First-principles data

formula; symmetry; system; theory; remark; result
romarchite (SnO); -; v_O–F_O, charge +1, atom: Sn with 2 O at 2.16 to 2.24 Å and 1 F at 2.43 Å, 2.2 Å from the defect; r2SCAN; -; "ground-state partial charge on tin from Bader analysis 0.91 e; Bader charge difference Δq of Sn (defective minus pristine crystal) -0.41 e"
amorphous InGaZnO4 with 6.9 OH per nm²; -; "Sn atom (in C4H12N2Sn; bonded to 2 N, and to 2 O of the surface) of the adsorbed product of the step O-H* + O-Sn(NMe2)3* → (O)2Sn(NMe2)2* + HNMe2 (earlier: Sn(NMe2)4 binds at O-H and loses NMe2 as HNMe2), coverage 0.86 per nm²"; r2SCAN on r2SCAN+rVV10 geometries; "one small patch, and a learned potential made the glass; the surface is metastable, as it has a lower form; the product may have lower forms"; "initial-state Bader charge of Sn (no core hole) 2.25 e; QTAIM charge of Sn in the presence of the core hole, including the hole's charge 2.47 e; adsorbate Bader electron gain in the core-hole state (overstates charge transfer) 0.35"
IrAl; Pm-3m; Sn migration by the vacancy mechanism, starting from Sn on Ir's site and a vacancy of Ir, whose lowest pair has Sn moved to Al's site; r2SCAN; -; "tin Bader net charge in the minimum-energy state 0.70 e; m_Sn, lowest-energy state 0 μB; defect relaxation volume in the ground state 4.2 Å^3; minimum Sn-Ir distance in the ground state 2.60 Å; minimum Sn-Al distance in the ground state 2.77 Å"